We ran MACE-MPA-0 (machine-learned potential) on CoNi$_4$Si$_{10}$ (cobalt nickel silicide) (R$\bar{3}$m) (-0.75% uniaxial strain along [0001]) and found that its energy relative to the unstrained cell is 0.428 meV/atom and its uniaxial stress, positive in tension is -1.410 GPa.
We ran PBE on an isolated sheet of Ge1 S3 Se3 Sn2 and found that its hole mass (harmonic mean over directions) is 0.354 m_e.